{"compound": "monoclinic ZrO2", "space_group": "P21/c", "system": "N on O's site next to interstitial H, charge +2, on the O site with 3 Zr at 2.05 to 2.16 Å", "method": "r2SCAN", "Bader charge of O (mean over 2 atoms 3.0 Å from the defect's centre) [e]": -1.30, "Bader charge of O (one atom 3.1 Å from the defect's centre) [e]": -1.33, "Bader charge of Zr (one atom 3.2 Å from the defect's centre) [e]": 2.66, "Bader charge of O (one atom 3.2 Å from the defect's centre) [e]": -1.30, "Bader charge of Zr (one atom 3.3 Å from the defect's centre) [e]": 2.66, "Bader charge of Zr (one atom 3.6 Å from the defect's centre) [e]": 2.66}
{"compound": "alpha-quartz SiO2", "system": "complex of an interstitial H atom and an O self-interstitial, charge -1, atom: O with 1 H at 0.96 Å and 1 Si at 1.68 Å, part of the defect", "method": "r2SCAN", "Bader charge of O (ground state) [e]": -1.43, "change in the Bader charge of O (from the perfect crystal) [e]": 0.19}
{"compound": "an extra O atom in amorphous Ti35Al15N50", "system": "in one cell, at the highest saddle of the easiest endless path, with nearby atoms Ti 1.86, Ti 1.95, N 2.51 Å away", "method": "r2SCAN", "remark": "a learned potential made the glass", "Bader charge of O [e]": -1.21, "rough partial volume of O [Å³]": 8.5, "largest displacement of a host atom (one of N) [Å]": 0.96}
{"compound": "wurtzite ZnO", "system": "Sc substituting for Zn, q = +1", "method": "r2SCAN", "Bader charge of O (mean over 4 atoms 2.0 Å from the defect's centre) [e]": -1.30, "Bader charge of O (one atom 3.1 Å from the defect's centre) [e]": -1.29, "Bader charge of Zn (mean over 3 atoms 3.2 Å from the defect's centre) [e]": 1.27, "Bader charge of Zn (mean over 7 atoms 3.3 Å from the defect's centre) [e]": 1.27}
{"compound": "a-InGaZnO4 with OH coverage of 6.9 nm⁻²", "system": "surface O atom (bonded to Ga and In, and to Ga of the adsorbate; 0.4 Å below the adsorbate-free surface's top heavy atom) beside the adsorbed product of the step O-GaMe2* + H2O → O-GaMe(OH)* + CH4 (earlier: GaMe3 binds at O-H and loses Me as CH4), adsorbed at an areal density of 0.86/nm²", "method": "r2SCAN on r2SCAN+rVV10 geometries", "remark": "one small patch, and a learned potential made the glass; the surface is metastable, as it has a lower form; the product may have lower forms", "Bader charge of O (ground state) [e]": -1.29, "Bader charge of O (with the core hole, counting its charge) [e]": -0.79}
{"compound": "ordered Hf0.5Zr0.5O2", "space_group": "Pc", "system": "complex of F substituting for O and a missing O atom, polar orthorhombic polymorph, Hf/Zr ordered on alternate (001) planes, net charge +1, on O sites with coordination shells [2 Hf at 2.12–2.24 Å + 2 Zr at 2.15–2.26 Å] and [2 Hf at 2.04–2.13 Å + 1 Zr at 2.17 Å]", "method": "r2SCAN", "Bader charge of O (mean over 2 atoms 3.1 Å from the defect's centre) [e]": -1.33, "Bader charge of Hf (one atom 3.1 Å from the defect's centre) [e]": 2.48, "Bader charge of O (one atom 3.4 Å from the defect's centre) [e]": -1.35, "Bader charge of Zr (one atom 3.6 Å from the defect's centre) [e]": 2.11, "Bader charge of O (one atom 3.7 Å from the defect's centre) [e]": -1.36, "Bader charge of Zr (one atom 3.9 Å from the defect's centre) [e]": 2.67}
{"compound": "zircon-type HfSiO4", "system": "interstitial H atom, charge +1, atom: O with 1 H at 1.00 Å, 1 Si at 1.71 Å and 2 Hf at 2.29 to 2.48 Å, 1.0 Å from the defect", "method": "r2SCAN", "Bader charge of O (ground state) [e]": -1.47, "change in the Bader charge of O (from the perfect crystal) [e]": 0.01}
{"compound": "hydroxylated α-Al2O3(0001) slab carrying 15.3 bridging OH groups per square nanometer of surface", "system": "O atom (in C2H6AlO3; bonded to 2 O) of the adsorbed product of the step O-AlMe2* + O3 → O-AlMe(OOOMe)* (earlier: AlMe3 monomer binds at O-H and loses Me as CH4), adsorbed at an areal density of 0.73/nm²", "method": "r2SCAN on r2SCAN+rVV10 geometries", "remark": "the product may have lower forms", "Bader charge of O (ground state) [e]": -0.09}